Calculated properties

Calculations on RuIrO4 (I4_1md) with optB86b-vdW (remark: doubtful: it includes the strain energy of another functional's geometry) yield an E_f of -1.11 eV/atom.